Computed values

Task: estimate the harmonic transition-state theory on optB88-vdW//rev-vdW-DF2 result for the surface reaction CHC_ads → CH_ads + C_ads at the Si-terminated (110) surface of Mo5Si3 (remark: the same calculation in rev-vdW-DF2 missed its lab check on barriers; the barrier may be far too high, as the path may not begin at the reactant's lowest pose).
Answer: log10 of the forward rate constant in s⁻¹ (200 °C) -5.5, log10 of the forward rate constant in s⁻¹ (300 °C) -2.3, log10 of the forward rate constant in s⁻¹ (400 °C) -0.1 and log10 of the backward rate constant in s⁻¹ (300 °C, per site at unit coverages) 0.5